Calculated properties

1. Ca3GeS4 (Pmm2): PBEsol (remark: doubtful) one-third of the trace of the high-frequency dielectric tensor 8.081, static refractive index n(0) averaged over directions 2.843
2. hexagonal CuSnY (P6<sub>3</sub>mc): LDA density of states within about 0.2 eV of the Fermi energy 0.166 states/eV per atom
3. YZrP2 (R-3m): HSE06 lowest ω<sub>opt</sub>(Γ) (< 0 if imaginary) 146.3 cm^-1
4. hexagonal MoSeTe (P6<sub>3</sub>mc): rVV10 Voigt–Reuss–Hill shear modulus 29.67 GPa, Young's modulus E in the Hill approximation 73.23 GPa, elastic stiffness constant C<sub>11</sub> 128.5 GPa, elastic stiffness constant C<sub>12</sub> 10.94 GPa, elastic stiffness constant C<sub>13</sub> 25.78 GPa, elastic stiffness constant C<sub>33</sub> 54.94 GPa
5. BaSrNb2O6 (Fm-3m): PBEsol polycrystalline shear wave velocity 3.829 km s⁻¹, elastic-constant Debye temperature T<sub>D</sub> 537.3 K
6. monoclinic I<sub>2</sub>PtTe (P2<sub>1</sub>/m): r2SCAN+rVV10 volumetric mass density 7.282 g cm⁻³, average distance from each atom to its closest neighbor 2.702 Å, lattice constant a 7.896 Å, unit-cell edge length b 3.932 Å, lattice parameter c 8.834 Å, lattice angle β of the conventional cell 106.5 °
7. hexagonal AgKTe (P-6m2): r²SCAN hole effective mass (harmonic mean over directions) 0.254 m_e
8. tetragonal Au<sub>2</sub>CaGeTi (I-4m2): LDA volume 19 Å³/atom
9. orthorhombic CSe (Pnma): vdW-DF2 (remark: without LO-TO splitting) ω<sub>max</sub>(Γ) 986 cm^-1
10. tetragonal B<sub>2</sub>NP (I-42d), uniaxial [100] strain of +1%: GFN1-xTB (tight binding) calculated energy gap 2.8 eV
11. rhombohedral ordered In<sub>0.25</sub>Ga<sub>0.75</sub>P<sub>0.75</sub>As<sub>0.25</sub> (R3m): HSE06 volume 22 Å³/atom
12. monoclinic Ca<sub>4</sub>Ga<sub>2</sub>NiPt<sub>3</sub> (Cm): PET-OMat-S (machine-learned potential) bulk modulus B<sub>0</sub> 75 GPa
13. rhombohedral ordered CoPSe<sub>0.25</sub>S<sub>0.75</sub> (R3), (10-10) plane strained biaxially by +2.4%, remaining dimensions unchanged: PBEsol strain energy 18.66 meV per atom, mean biaxial stress (tension positive) 8.990 GPa
14. orthorhombic AlCuNi (Cmcm), (010) plane strained biaxially by +2.4%, remaining dimensions unchanged: r²SCAN average distance from each atom to its closest neighbor 2.500 Å, minimum first-shell distance around Ni 2.489 Å, distance from nickel to the furthest atom in its first coordination sphere 3.140 Å
15. tetragonal ordered AlSb<sub>0.5</sub>As<sub>0.5</sub> (P4/mmm), +2.4% [110] uniaxial strain, lateral dimensions fixed: r²SCAN (remark: doubtful) strain energy 4.485 meV per atom
16. hexagonal Hf<sub>4</sub>N<sub>2</sub>PSn (P-6m2): HSE06 elastic stiffness constant C<sub>33</sub> 317.1 GPa, elastic stiffness constant C<sub>44</sub> 127.6 GPa, ν<sub>H</sub> 0.256, polycrystalline longitudinal sound velocity 5.162 km s⁻¹, polycrystalline shear wave velocity 2.955 km s⁻¹, elastic-constant Debye temperature T<sub>D</sub> 391.0 K